First-principles data

Crystal, Space group, lab value, Functional, n_max − n_min, Refraction index
La2ScAlO6, P21/c, -, "r2SCAN, of the electrons alone, at long wavelengths", 0.040, 2.132
titanium tin oxide (Ti2SnO5), #63, -, "r2SCAN, of the electrons alone, at long wavelengths", 0.341, 2.795
lutetium cadmium fluoride (LuCdF5), #14, -, "PBE0, of the electrons alone, at long wavelengths", 0.026, 1.563
calcium zirconium oxide (Ca2Zr7O16), #148, -, "r2SCAN, of the electrons alone, at long wavelengths", 0.029, 2.116
sodium tungsten oxide (Na2W2O7), #36, -, "r2SCAN, of the electrons alone, at long wavelengths", 0.270, 2.076
Hf3Ti2GeO12, I41/a, -, "r2SCAN, of the electrons alone, at long wavelengths", 0.150, 2.243
BaCO3, #160, "BaCO3 (aragonite type, Pnma): refractive index 1.62 (average over the principal directions); BaCO3 (witherite, Pnma): size of the birefringence 0.148 (single crystal, at 589 nm)", "HSE06, of the electrons alone, at long wavelengths", 0.169, 1.628
ordered Sr0.75Ca0.25O, #221, -, "r2SCAN, of the electrons alone, at long wavelengths", 0.000, 1.878